Computed values

[r2SCAN] Sc4PtSi4 (C2/m), (20-1) surface: work function = 3.00 eV
[r2SCAN] Ba5C2F2 (Cm, monoclinic): net magnetization = 0.05 μB per atom
[HSE06] TcW5SrCs9O24 (P1, triclinic): calculated Eg^dir = 4.09 eV, crystal density = 4.38 g/cm³, energy relative to the most stable decomposition products = 13 meV per atom
[r2SCAN+rVV10] MoCoNiS4 (P-4m2, tetragonal): heat of formation = -0.67 eV atom⁻¹